Simulation summary

Task: estimate the HSE06 ΔSCF on r2SCAN+rVV10 geometries result for a surface O atom (bonded to H and Si, and to Hf of the adsorbate; donating an H bond to O; 1.2 Å below the adsorbate-free surface's top heavy atom; one of 2 alike) beside intact adsorbed HfBr4 on am-SiO2 with a surface OH concentration of 4.1 per nm² (adsorbed at an areal density of 0.69/nm²) (remark: its lab check passed, but had no case like this; one small patch, and a learned potential made the glass; the surface is metastable, as it has a lower form).
Answer: core-level O 1s binding energy (from the vacuum level of the adsorbate-free surface, calibrated to one measured line) 539.12 eV and core-level O 1s binding-energy shift (relative to the substrate's own line) 0.95 eV